First-principles data

- splitting of CHCCHCH2CHC* into co-products CCHCH2CHC* and CH* on the (111) face of platinum: harmonic transition-state theory on r2SCAN+rVV10//rev-vdW-DF2 (remark: the same calculation in rev-vdW-DF2 missed its lab check on barriers; the saddle has no imaginary mode on a rigid slab) log10 of the rate constant of the forward reaction in s⁻¹ at 200 °C 4.6, log10 of the rate constant of the forward reaction in s⁻¹ at 300 °C 6.1, log10 of the rate constant of the forward reaction in s⁻¹ at 400 °C 7.1, log10 of the backward rate constant in site⁻¹ s⁻¹ at 300 °C and unit coverages -3.0
- InGaZnO4 (R3m) with Sc on 11.1% of the Zn sites (1.4×10²¹ cm⁻³), crystal with Ga and Zn in separate layers, periodic array of neutral dopants, at the undoped r2SCAN lattice, no spin-orbit coupling: LAK on r2SCAN geometries (remark: not checked against measurements) carrier group velocity at the Fermi surface divided by that of the pristine host band, corrected for the array's zone folding 0.99, fraction of spectral weight remaining in the unfolded band at the Fermi surface (FS) 99 %, Sc character of the band at the Fermi surface 0.7 %, host band weight on the substitution site before doping (at the Fermi surface) 0.9 %
- an O vacancy with added H near the interface of Al2O3 on GaN(0001), 1.1 Å into the amorphous Al2O3 from interface 2, the N face, (000-1), of GaN against Al2O3: DFT-r2SCAN (remark: one site in one model; the passivant doesn't stay bonded at the defect; the defect moves or rebonds away from this site; includes a wider rearrangement of the stack; its depth differs with its charge; the same calculation in HSE06 missed its lab check) +3/+1 CTL relative to the GaN VBM 1.49 eV
- a-InZnO (In:Zn = 1:5), O atom (bonded to 4 Zn; 3.04 Å from the defect) at an O vacancy (charge 0; the missing O was bonded to 4 Zn; nearest metals Zn at 1.6 Å, Zn at 1.8 Å, Zn at 1.8 Å, Zn at 2.2 Å and Zn at 2.7 Å): DFT-r2SCAN (remark: not checked against measurements; a learned potential made the glass; it may ionize in a larger cell; with the core hole its sign may differ) O 1s binding energy shift without final-state effects, relative to the O average in the defect-free film 0.08 eV, ΔEB(O 1s, initial state) with respect to the same site in the defect-free cell 0.09 eV
- an O vacancy with added Se near the interface of amorphous SiO2 on amorphous InGaZnO4, 1.3 Å into the amorphous InGaZnO4 from interface 1: DFT-r2SCAN (remark: one site in one model; includes a wider rearrangement of the stack; not checked against measurements) dissociation energy for release of a free Se atom, defect charge q = +1 in both initial and final states 2.72 eV, dissociation energy for release of a free Se atom, defect charge q = 0 in both initial and final states 3.38 eV
- α-cristobalite SiO2(101) slab with single (Q3) silanols at a coverage of 4.9 nm⁻², Cu atom (in C5H7CuO2; bonded to 2 O, and to O of the surface) of the adsorbed product of the step O-H* + Cu(acac)2 → O-Cu(acac)* + Hacac, at a coverage of 0.61/nm²: HSE06 ΔSCF on r2SCAN+rVV10 geometries (remark: its lab check passed, but had no case like this; its calibration, in a metal, may not carry over; the product may have lower forms; less sure, as electrons probably drifted into a level that the hole pulls down; about the mean of a spin-split line; less sure for a transition metal in a compound) Cu 2p3/2 binding energy (referenced to the vacuum level of the adsorbate-free surface, calibrated to one measured line) 940.05 eV
- C (Fd-3m), B on C's site next to B on C's site, charge 0, D3d symmetry, atom: one of the defect's two B, with 3 C and 1 B as neighbours: DFT-r2SCAN on-site force constant along the stiffest axis (all other atoms fixed) 44.1 eV/Å², second-largest eigenvalue of the single-atom Hessian (all other atoms frozen) 43.0 eV/Å², smallest eigenvalue of the on-site force-constant matrix with all other atoms held fixed 16.9 eV/Å²
- (V_O + H) near the interface of amorphous SiO2 with overlying orthorhombic Hf0.5Zr0.5O2(100), 0.7 Å beyond interface 1, inside orthorhombic Hf0.5Zr0.5O2: DFT-HSE06 (remark: one site in one model; the defect moves or rebonds away from this site; the passivant doesn't stay bonded at the defect; includes a wider rearrangement of the stack; its depth differs with its charge; not checked against measurements) ΔEr of passivation by H2 gas (ΔEr < 0 exothermic), EF = midgap of orthorhombic Hf0.5Zr0.5O2 -0.61 eV
- W (tungsten) (No. 229), Sn replacing W at a ⟨100⟩ dislocation of edge character, dislocation with b = ⟨100⟩ lying along ⟨011⟩ in the (011) slip plane, defect–image distance 8.9 Å along the line: RPBE on PBEsol geometries (remark: the same calculation in r2SCAN missed its lab check) dislocation binding energy Eb (Eb > 0 means attraction) 1.76 eV
- bixbyite yttrium oxide, silicon–aluminum complex (Si_Y–Al_Y), defect charge -1, sites: Y (6 × O at 2.28 Å) and Y (6 × O at 2.25–2.33 Å): DFT-r2SCAN q_Bader(O) for one atom 1.6 Å from the defect center -1.57 e, q_Bader(O) for one atom 1.8 Å from the defect center -1.56 e, q_Bader(O) for one atom 2.5 Å from the defect center -1.57 e, q_Bader(Y) for one atom 2.7 Å from the defect center 2.20 e, q_Bader(O) for one atom 2.8 Å from the defect center -1.58 e, q_Bader(O) for one atom 2.9 Å from the defect center -1.57 e
- amorphous Ga2O3, Ga atom (bonded to 4 O at 1.82 to 1.88 Å) (the higher in coupling of 2 such), defect-free, melt-quenched sample 6: r2SCAN with semicore states (remark: such values missed their lab check; a learned potential made the glass) nuclear quadrupole coupling constant C_Q of ⁷¹Ga 14.8 MHz
- wurtzite GaN (P63mc), Fe on Ga's site next to P on N's site, charge 0, spin 5/2, about C3v symmetry, nucleus: Ga with 4 N at 1.93 to 1.96 Å, 2.94 Å from the atom with the most spin, mean of 3 alike: PBEsol on HSE06 geometries nuclear quadrupole coupling constant (NQCC) of gallium-69 -6.35 MHz, local spin population from Voronoi analysis 0.012 electrons
- chd* → cyclo[CH2CHCHCHCHCH]* + H* on Mo(110) at an O precoverage of 10.7 nm⁻², 1.12 nm² cell, chd: 1,3-cyclohexadiene: harmonic transition-state theory on RPBE//rev-vdW-DF2 (remark: the layer rearranges into a higher form than its reference, and a lower one may exist; the layer has a lower arrangement that the search missed; may be too fast, as any rise to the separated fragments isn't counted) log10 of the rate constant of the forward reaction in s⁻¹ at 200 °C 8.9, log10 of the rate constant of the forward reaction in s⁻¹ at 300 °C 9.6, log10 of the rate constant of the forward reaction in s⁻¹ at 400 °C 10.0
- a-InZnO (In:Zn = 1:3), Zn atom (bonded to 4 O at 1.90 to 2.03 Å) (the highest in coupling of 4 such), defect-free, melt-quenched sample 5: r2SCAN with semicore states (remark: such values missed their lab check; a learned potential made the glass) ⁶⁷Zn NMR quadrupolar coupling parameter C_Q 35.3 MHz
- a-GaZnO (Ga:Zn = 2:1), O atom (bonded to 2 Ga and 2 Zn; 3.06 Å from the defect) at interstitial H (charge -1; as a hydroxyl; nearest metals Ga at 2.4 Å, Zn at 2.7 Å, Ga at 2.7 Å, Ga at 3.0 Å and Zn at 3.1 Å): DFT-r2SCAN (remark: not checked against measurements; a learned potential made the glass; metals trap two of the electrons; without the cell's charged background, about 0.2 eV higher per unit of positive charge; with the core hole its sign may differ) O 1s binding energy shift without final-state effects, relative to the O average in the defect-free film 0.05 eV, ΔEB(O 1s, initial state) with respect to the same site in the defect-free cell 0.09 eV
- phosphosilicate glass (PSG) with P:Si = 1:8 (Si32P4O74 model), reaction P-O + HBr → P-Br + H-O of one molecule with one P-O bond, selected P–O bond, r = 1.58 Å, low TS and product energy, P (attacked) bound to 4 O, O (leaving) bound to 1 P and 1 Si at 143° to the bond: PBE0-D3(BJ) on r2SCAN+rVV10 geometries (remark: the glass is a bond-switching model) computed zone-center band gap of the bare supercell before adding the molecule 7.79 eV, computed HOMO–LUMO gap of the reactant-complex cell at Γ 5.94 eV, computed supercell band gap at Γ in the product state 7.27 eV
- gaseous IrCp(vtms), name: (cyclopentadienyl)(vinyltrimethylsilane)iridium: binary-encounter-Bethe (BEB) theory on G0W0 levels//ωB97X-D3(BJ) (remark: not checked against measurements) total electron-impact ionization cross section at 50 eV 39.2 Å², total electron-impact ionization cross section at 70 eV 40.5 Å², total electron-impact ionization cross section at 100 eV 38.7 Å², total electron-impact ionization cross section at 200 eV 30.0 Å², total electron-impact ionization cross section at 500 eV 17.3 Å², total electron-impact ionization cross section at 1000 eV 10.4 Å²
- GaF3(01-12) at its fivefold site, ligand transfer F* + AlCl3 → Cl* + AlFCl2, which hands Cl to a top Ga atom (originally bonded to 5 F), 2.01 nm² cell: RPBE//r2SCAN+rVV10 (remark: not checked against measurements) initial-state adsorption energy E_ads (negative values indicate binding) -0.62 eV
- the reaction AlCpCl2* → AlCl2* + (Cp)* on Al/Ru-terminated RuAl(110): harmonic transition-state theory on optB88-vdW//rev-vdW-DF2 (remark: the same calculation in rev-vdW-DF2 missed its lab check on barriers; an adsorbate's ring lies on the surface, and has nearly left its metal) log10 of the rate constant of the forward reaction in s⁻¹ at 200 °C 8.8, log10 of the rate constant of the forward reaction in s⁻¹ at 300 °C 9.7, log10 of the rate constant of the forward reaction in s⁻¹ at 400 °C 10.3
- an S vacancy with added H near the interface of amorphous Al2O3 on monolayer MoS2, 1.5 Å into the monolayer MoS2 from interface 1: HISS (remark: one site in one model; a broken-symmetry spin state; not checked against measurements) dissociation energy for release of a free H atom, defect charge q = -1 in both initial and final states 2.79 eV
- a single Ti adatom on bare NiAl(110): transition-state theory on RPBE with r2SCAN+rVV10's prefactor (remark: the same calculation in r2SCAN+rVV10 missed its lab check on barriers) adatom hop rate per path along the easy diffusion direction at 25 °C 3e+06 s⁻¹, adatom hop rate per path along the easy diffusion direction at 100 °C 6e+07 s⁻¹, adatom hop rate per path along the easy diffusion direction at 250 °C 1.8e+09 s⁻¹, adatom hop rate per path along the easy diffusion direction at 400 °C 1.2e+10 s⁻¹
- a-GaZnO (Ga:Zn = 5:1), 14 non-hydroxyl O atoms (those within 4 Å of the defect) at interstitial H (charge -1; as a hydroxyl; nearest metals Zn at 2.5 Å, Ga at 2.5 Å, Ga at 2.5 Å, Ga at 2.6 Å and Ga at 2.8 Å): DFT-r2SCAN (remark: not checked against measurements; a learned potential made the glass; metals trap two of the electrons; includes a lasting rearrangement of the glass; without the cell's charged background, about 0.2 eV higher per unit of positive charge) average initial-state O 1s BE shift vs. the same atoms in the defect-free cell -0.16 eV
- gas-phase ligand-exchange reaction HfH3(CH3O) + SiH4 → HfH4 + SiH3OCH3: transition-state theory with Eckart tunneling on PBE0-D3(BJ)//ωB97X-D3(BJ) (remark: not checked against measurements; in ωB97M-V at 300 °C it's limited by the products' separation, so only an upper bound) log10 k_HPL at 100 °C (k in cm³/molecule/s) -29.3, log10 k_HPL at 200 °C (k in cm³/molecule/s) -25.0, log10 k_HPL at 300 °C (k in cm³/molecule/s) -22.2, log10 k_HPL at 400 °C (k in cm³/molecule/s) -20.2
- La2O3(0001) (hexagonal, hydroxylated, 10.0 OH/nm²), Al atom (in CH3Al; bonded to C, and to 3 O of the surface) of the adsorbed product of the step O-H* + O-AlMe2* → (O)2AlMe* + CH4 (earlier: AlMe3 monomer binds at O-H and loses Me as CH4), at a coverage of 0.83/nm²: r2SCAN ΔSCF on r2SCAN+rVV10 geometries (remark: not checked against measurements; one of several forms of this termination; the surface is metastable, as it has a lower form; the product may have lower forms) initial state contribution to the Al 2p3/2 XPS shift relative to Al bonded to 3 C in trimethylaluminium vapour -1.82 eV